Simulation summary

formula, system, functional, remark, result
"β-Si3N4(0001) (NH2: 6.0 nm⁻², NH: 6.0 nm⁻²)", "band of the Mo-N stretch of N bonded to Mo and Si (mixed with the twist of NH2 bonded to two Si; one mode per cell) at the reacting site after the step N-H* + MoCl5 → N-MoCl4* + HCl, 1.5 nm² cell", PBEsol, not checked against measurements; the product may have lower forms, infrared band strength per cell for out-of-plane polarisation 130 km/mol
HCOOH adsorbed on bare monoclinic HfO2(-111), "coverage 0.76 per nm², intact", RPBE-D3//r2SCAN+rVV10, "at best metastable, as a reacted form is lower in r2SCAN+rVV10", "electronic adsorption energy ΔE_ads, exothermic negative -0.91 eV"
AlN(10-10) surface with every top-layer Al capped by one NH2 and every top-layer N capped by one H, "reaction N-AlEt2* + NH3 + NH3 → N-AlEt(NH2)* + C2H6 + NH3 (co-reactant's ligand exchange; following N-H* + AlEt3 → N-AlEt2* + C2H6; the grafted Al is bonded to one N and one NH2 of the surface), 0.93 nm² cell", r2SCAN+rVV10, -, "ZPE(TS) − ZPE(adsorbed state) -0.06 eV; zero-point correction to ETS, with the separated reactants as the zero of energy 0.08 eV; zero-point correction to the co-adsorption energy of both molecules before reaction 0.14 eV; change in zero-point energy from the separated reactants to the separated products 0.06 eV"
"CF3COOH adsorbed on OH-terminated 4H-SiC(0001), with one OH on each top Si atom", "coverage 1.02 per nm², intact", RPBE-D3//r2SCAN+rVV10, not checked against measurements; an idealized termination, "electronic adsorption energy ΔE_ads, exothermic negative -0.54 eV"